Computed values

Compound & Symmetry & Theory & min. optical phonon freq. at Γ (imag. as negative) [cm^-1] \\
\hline
K2TiWO6 & R3m & PET-OMAD-S (machine-learned potential) & 155.1 \\